First-principles data

| Formula | Space group | Case | Functional | Remark | Result |
|---|---|---|---|---|---|
| ZrHfO4 | Pc, No. 7 | (F_{O}–N_{O}) defect complex, polar orthorhombic phase, Hf and Zr in alternate (001) planes, charge -1, spin 1/2, on the O site with 1 Hf and 2 Zr at a mean 2.11 Å and the O site with 2 Hf and 2 Zr at a mean 2.19 Å, about C1 symmetry, nucleus: Hf with 7 O at 2.05 to 2.26 Å, 3.24 Å from the atom with the most spin | PBEsol on HSE06 geometries | - | integrated spin magnetization in the atom's Voronoi volume 0.083 electrons |
| the gas-phase ion-pair formation e⁻ + TePhCl → TePh⁺ + Cl⁻ + e⁻ | - | - | B2GP-PLYP-D3(BJ)//ωB97X-D3(BJ) | not checked against measurements | thermodynamic threshold (T = 0 K) 6.92 eV |
| cobalt substituted for silicon at the (112)[1-10] symmetrical tilt grain boundary in C11b-structured WSi2 | - | one solute per 0.82 nm² of boundary area | DFT-r2SCAN | not checked against measurements | Rice-Wang change in work of separation per solute atom, solute at its most stable site on either fracture surface (negative if embrittling) 0.63 eV; work of separation with solute minus that without, per area (solute at the most stable site of either fracture surface) 0.12 J/m²; free surface segregation energy E_seg (bulk WSi2 substitutional reference, solute in its lowest-energy site on either fracture surface, exothermic negative) -0.40 eV |
| *Hf(NH3)Cl2 → *Hf(NH3)Cl + *Cl on the Hf/N-terminated HfN(100) facet | - | - | harmonic transition-state theory on optB88-vdW//rev-vdW-DF2 | the same calculation in rev-vdW-DF2 missed its lab check on barriers; a lower minimum than the products' lies just after the saddle | base-10 logarithm of the per-site reverse rate constant in s⁻¹ at 300 °C and unit coverages 10.9 |
| hydroxylated α-Al2O3(0001) with 5.1 terminal and 5.1 bridging OH per nm² | - | etch step *Al + *OH + HBr(g) → *Al-Br + H2O(g) (HBr turning OH into H2O), cell area 1.37 nm² | RPBE//r²SCAN+rVV10 | not checked against measurements; a better way to the gas may need less; other bonds change too | E_des of the gaseous product 0.30 eV |
| monoclinic Ga2O3 | - | Pt_{Ga} center, charge 0, spin 1/2, on the Ga site with 6 O at a mean 2.00 Å, about C1 symmetry, nucleus: Ga with 6 O at 1.93 to 2.13 Å, 3.13 Å from the atom with the most spin | PBEsol on HSE06 geometries | - | ⁶⁹Ga quadrupole coupling constant 15.6 MHz; integrated spin magnetization in the atom's Voronoi volume -0.001 electrons |
| gas-phase oxidative addition WCp2 + H2S → WHCp2(SH) | - | - | ωB97X-D3(BJ) | - | ΔS_rxn at 298 K and 1 bar -171.7 J/(mol K); ΔZPE of reaction 17.9 kJ/mol |
| amorphous GaZnO_x (Ga/Zn = 2/1) | - | Ga atom (bonded to 4 O; 3.74 Å from the defect) at an O vacancy with one H 2.8 Å away (charge -1; as H on metal; the missing O was bonded to 2 Ga and 1 Zn; the metals nearest to the vacant site are Ga at 1.5 Å, Ga at 1.5 Å, Zn at 2.6 Å, Ga at 3.5 Å and Zn at 3.5 Å) | LAK on r²SCAN geometries | such values missed their lab check; a learned potential made the glass; metals trap two of the electrons | C_Q (e²qQ/h) of ⁷¹Ga 12.7 MHz |
| amorphous InZnO_x (In/Zn = 1/1) | - | In atom (bonded to 6 O; 3.17 Å from the defect) at interstitial H (charge +1; as a hydroxyl; nearest metals Zn at 2.5 Å, Zn at 2.5 Å, In at 2.7 Å, In at 3.0 Å and In at 3.0 Å) | LAK on r²SCAN geometries | such values missed their lab check, which had only other elements; a learned potential made the glass | ¹¹⁵In NQCC (C_Q) -224 MHz |
| Si3H8 adsorbed on Ru/Si-terminated CsCl-type RuSi(110) precovered with 6.2 CO per nm² | - | supercell area of 0.97 nm² | RPBE//rev-vdW-DF2 | the same calculation in rev-vdW-DF2 missed its lab check on clean surfaces; it may split as it lands; an adsorbate has partly split | ΔΔE_ads vs. clean surface (positive = weaker binding) 2.57 eV |
| reaction Sc(Me-amd)Cp2* → Sc(cyclo[CCHCHCHCH])(Me-amd)(Cp)* + H* on Al/Sc-terminated Al3Sc(111) precovered with 6.9 CH3 per nm² | - | 2.03 nm² cell, Me-amd: N,N'-dimethylacetamidinate | harmonic transition-state theory on RPBE//rev-vdW-DF2 | may be too fast, as any rise to the separated fragments isn't counted | log10 of the unblocked reaction probability per gas-surface encounter at 300 °C (no blocking by the layer) -34.7 |
| zircon-type ZrSiO4 | - | Va_{Si} center, μ_tot(q = 0) = 2 μB, μ_tot(q = -1) = 1 μB | DD-r²SCAN | the same atoms are lower as another defect; such values missed their lab check | structural relaxation energy of the q = 0 state from the atomic positions of the q = -1 state 1.44 eV; dimensionless Huang–Rhys coupling constant S for the defect relaxing in charge state 0 from its charge -1 geometry 35; effective phonon energy at charge 0, 0/-1 configuration coordinate 36 meV; structural relaxation energy of the q = -1 state from the atomic positions of the q = 0 state 1.67 eV; dimensionless Huang–Rhys coupling constant S for the defect relaxing in charge state -1 from its charge 0 geometry 34; effective phonon energy at charge -1, 0/-1 configuration coordinate 44 meV |
| substitutional Tl solute at the (221)[1-10] Σ9 symmetric tilt grain boundary of fcc Au | - | 76-site bicrystal, 5.8 Å wide at its narrowest, GBs every 13 Å, one Tl atom per 0.51 nm² of GB, strained along the GB normal at 0 K with lateral lattice constants fixed, ε = 0 at the pristine bicrystal length, positive = tensile | DFT-r2SCAN | - | normal stress at 0% strain -0.8 GPa; normal stress at 3% strain 3.4 GPa; normal stress at 6% strain 6.0 GPa |
| wurtzite AlN | - | (Zr_{Al}–Va_{N}) defect complex, charge 0, spin 1, about Cs symmetry, nucleus: Zr with 4 N at 2.10 to 2.86 Å, part of the defect and with the most spin | DD-PBE0 on HSE06 geometries | hardly checked against measurements for such a metal; the orbital term is left out, and may be large; the isotropic part lacks core polarization | ⁹¹Zr dipolar hyperfine term T (A∥ = a_iso + 2T) -6.91 MHz |
| zinc-blende GaAs | F-43m | O on As's site next to Se on As's site, charge +1, spin 1/2, about Cs symmetry, nucleus: As with 4 Ga at 2.45 to 2.46 Å, 6.22 Å from the atom with the most spin, mean of 2 alike | DFT-HSE06 | this charge is never the stable one | integrated spin magnetization in the atom's Voronoi volume 0.018 electrons; s-projected spin magnetization within the atom's PAW sphere 0.002 electrons; PAW-sphere p spin population of the atom 0.009 electrons |
| Pt(MeCp)Me3 adsorbed on Ge(100)-(2×1), with one Cl on each dimer atom | - | adsorbed without dissociation, 0.78/nm² | r²SCAN+rVV10 | - | deformation energy of the substrate 0.00 eV; E_def(adsorbate) 0.01 eV; interaction energy of the deformed adsorbate and surface -0.51 eV; nonlocal dispersion component of E_ads -0.37 eV |